Computed values

At the r2SCAN level, Sb at the (10-11)[1-210] symmetric tilt grain boundary of hcp Ru (1 solute atom per 0.66 nm²) (remark: not checked against measurements) shows a free-surface segregation energy, ΔE_seg^FS, relative to substitutional solute in bulk Ru, for the lowest-energy site on either fracture surface (negative = segregation favored) of -3.35 eV.